Simulation summary

Calculations on CsKH2I4 [I422] with WC yield an effective mass of electrons of 0.32 m₀.

Calculations on RbKCl2F12 [R-3] with r²SCAN (remark: doubtful) yield an effective mass of electrons of 3.52 m₀.

Calculations on Cu2MnHfS4 [I-42m] (+2% biaxial strain in the (010) plane) with PBEsol yield an effective mass of electrons of 1.05 m₀.

Calculations on KLuS2 (potassium lutetium sulfide) [R-3m] with PBEsol+D3 yield an effective mass of electrons of 0.48 m₀.

Calculations on ZrS2 [P63mc] (+1% biaxial strain in the (0001) plane) with SCAN+rVV10 yield an effective mass of electrons of 0.76 m₀.

With r²SCAN, we obtain for fergusonite LaNbO4 [C2/c] (remark: doubtful) an effective mass of electrons of 1.33 m₀.

Calculations on Cd3GeO4 [P1] with PBEsol+D3(BJ) yield an effective mass of electrons of 0.33 m₀.

Calculations on Mg2HgZnS4 [P3m1] with PBEsol yield an effective mass of electrons of 0.17 m₀.

With r²SCAN, we obtain for Y2ScInN4 [Fmmm] an effective mass of electrons of 0.32 m₀.

With rev-vdW-DF2, we obtain for MnGeO2 [Cmc21] (-1% biaxial strain in the (010) plane) an effective mass of electrons of 0.44 m₀.

Calculations on Ga2B3N5 [Cm] (+1.5% biaxial strain in the (010) plane, other dimensions held) with PBEsol yield an effective mass of electrons of 0.44 m₀.

With vdW-DF3-opt1, we obtain for C4Cl6 [C2/m] (at 1.5 GPa) (remark: doubtful) an effective mass of electrons of 1.16 m₀.

With r²SCAN, we obtain for Sc2InGaO6 [R3] (-0.75% uniaxial strain along [11-20]) an effective mass of electrons of 0.43 m₀.

With WC, we obtain for Ga2BN3 [Imm2] an effective mass of electrons of 0.28 m₀.

Calculations on ZnWO4 [P2/c] (+2% biaxial strain in the (010) plane) with GAM yield an effective mass of electrons of 1.90 m₀.

With HSE06, we obtain for Y2O2Te (yttrium oxytelluride) [I4/mmm] an effective mass of electrons of 1.35 m₀.

With EV93, we obtain for Mg2CdHgSeTe3 [Pm] an effective mass of electrons of 0.16 m₀.

Calculations on Cd3HgS3Se [Amm2] with v2-sregTM yield an effective mass of electrons of 0.09 m₀.

Calculations on As4Se2S3 [C2/c] (-1.2% uniaxial strain along [100]) with r²SCAN+D3(BJ) yield an effective mass of electrons of 0.54 m₀.

With rMGGAC, we obtain for RbLaSe2 [R-3m] an effective mass of electrons of 0.64 m₀.

With SCAN, we obtain for PbTaNO2 [P4mm] (on the lattice of CaTaNO2) (remark: doubtful) an effective mass of electrons of 0.60 m₀.

Calculations on C5FeO5 [C2/c] (at 0.5 GPa) with HSE06+D3 yield an effective mass of electrons of 3.68 m₀.

With r²SCAN, we obtain for tetragonal tungsten bronze K2LaNb5O15 [P4/mbm] (-2.4% biaxial strain in the (001) plane) an effective mass of electrons of 0.73 m₀.

In the lab, SiO2 (amorphous) shows an electron mass of 0.5 m_e (film, tunnelling effective mass, thermally grown thin oxide, Fowler-Nordheim tunnelling). With r²SCAN, we obtain for moganite (SiO2) [C2/c] (+0.8% biaxial strain in the (010) plane) an effective mass of electrons of 0.50 m₀.